According to DFT-r2SCAN, La₂Cd (I4/mmm, tetragonal) has a size of the spin polarisation at Fermi level of 2 %.